DFT results

## Hf(NMe2)4 adsorbed on Ge(111), with one Cl on each top Ge atom, coverage 0.80 per nm², intact
r²SCAN+rVV10 results
remark: the gap nearly closes, so it's sensitive to the cell and method
E$_{def}$,surf: 0.03 eV
deformation energy of the adsorbate: 0.12 eV
interaction energy of the deformed adsorbate and surface: -0.75 eV
ΔE$_{c}$,nl on adsorption (nonlocal dispersion term): -0.52 eV

## bare m-ZrO$_{2}$($\bar{1}$11) with adsorbed GaCl$_{3}$, coverage 0.75 per nm², intact
r²SCAN+rVV10 results
E$_{def}$,surf: 1.18 eV
deformation energy of the adsorbate: 1.36 eV
interaction energy of the deformed adsorbate and surface: -5.50 eV
ΔE$_{c}$,nl on adsorption (nonlocal dispersion term): -0.47 eV
ΔZPE_ads: 0.04 eV
highest normal-mode wavenumber of the adsorbate in the harmonic approximation: 422 cm^-1

## B$_{2}$H$_{6}$ adsorbed on single-layer WS$_{2}$ without a substrate, coverage 0.72 per nm², intact
r²SCAN+rVV10 results
E$_{def}$,surf: 0.00 eV
deformation energy of the adsorbate: 0.00 eV
interaction energy of the deformed adsorbate and surface: -0.21 eV
ΔE$_{c}$,nl on adsorption (nonlocal dispersion term): -0.16 eV

## H3SiNMe2 adsorbed on the clean Cu(110) surface, coverage 0.93 per nm², intact
r²SCAN+rVV10 results
remark: at best metastable, as a reacted form is lower in r2SCAN+rVV10
E$_{def}$,surf: 0.14 eV
deformation energy of the adsorbate: 3.37 eV
interaction energy of the deformed adsorbate and surface: -5.22 eV
ΔE$_{c}$,nl on adsorption (nonlocal dispersion term): -0.54 eV